First-principles data

[PET-MAD-S 1.6 (machine-learned potential)] ZnHgBr4, two-dimensional crystal, isotropic in-plane strain of +1.2%: lowest optical phonon at the zone centre (negative if imaginary) = 35.28 cm⁻¹
[MACE-MPA-0 (machine-learned potential)] Zn5STe4 [R3m]: lowest optical phonon at the zone centre (negative if imaginary) = 29.81 cm⁻¹
[MACE-MPA-0 (machine-learned potential)] In4TeSeS2 [Pm] (remark: doubtful: it relaxed to a cell whose proportions differ from the given one's by over 8%): lowest optical phonon at the zone centre (negative if imaginary) = 32.98 cm⁻¹
[MACE-MPA-0 (machine-learned potential)] WSnSi [Cmcm]: lowest optical phonon at the zone centre (negative if imaginary) = 95.69 cm⁻¹
[DFT-LDA] Tl3ClBr2 [P-6m2]: lowest optical phonon at the zone centre (negative if imaginary) = 29.08 cm⁻¹
[r²SCAN] MgZnO2 [Pmc21], under uniaxial strain of +2% in the [100] direction: lowest optical phonon at the zone centre (negative if imaginary) = 103.4 cm⁻¹, mean electronic relative permittivity = 3.401, long-wavelength refractive index (mean over directions) = 1.844
[GGA-PBEsol] InGaS2 [P4/mmm]: lowest optical phonon at the zone centre (negative if imaginary) = 68.94 cm⁻¹
[PBE+D3(BJ)] ZrSe2 [P-3m1]: lowest optical phonon at the zone centre (negative if imaginary) = 111.9 cm⁻¹
[rev-vdW-DF2] WMoSTe3 [P3m1], biaxially strained by -1% in the (0001) plane: lowest optical phonon at the zone centre (negative if imaginary) = 26.88 cm⁻¹
[MACE-MPA-0 (machine-learned potential)] KAl4O6I [P6/mmm]: lowest optical phonon at the zone centre (negative if imaginary) = -60.92 cm⁻¹
[PET-MAD-S 1.6 (machine-learned potential)] D022 TaGa3: lowest optical phonon at the zone centre (negative if imaginary) = 100.1 cm⁻¹
[SevenNet-l3i5 (machine-learned potential)] ZrWN2 [P-6]: lowest optical phonon at the zone centre (negative if imaginary) = 49.32 cm⁻¹
[PET-OMAD-S (machine-learned potential)] cubic perovskite PbGeO3: lowest optical phonon at the zone centre (negative if imaginary) = 16.20 cm⁻¹
[GGA-PBE] zinc-blende SiGe [F-43m], +2.4% biaxial strain in the (110) plane, other dimensions held: lowest optical phonon at the zone centre (negative if imaginary) = 376.6 cm⁻¹
[PET-OMat-S (machine-learned potential)] Fe2CoPt [Immm]: lowest optical phonon at the zone centre (negative if imaginary) = 54.08 cm⁻¹
[PBE+D3(BJ)] WSSe [P-6m2]: lowest optical phonon at the zone centre (negative if imaginary) = 28.85 cm⁻¹